With rev-vdW-DF2, we obtain for the band of the Si-O stretch of O bonded to Hf and Si (one mode per cell) at the reacting site before the step O-Hf(C5H5)(NMe2)(OH)* + H2O → O-Hf(C5H5)(OH)2* + HNMe2 (earlier: HfCp(NMe2)3 binds at O-H and loses NMe2 as HNMe2, then H2O replaces the grafted group's NMe2 with OH, releasing HNMe2) on hydroxylated α-cristobalite SiO₂(101) (single silanols, 4.9 OH/nm²) (computational cell 1.6 nm² in area) an average length of the bonds undergoing the stretching vibration of 1.613 angstrom.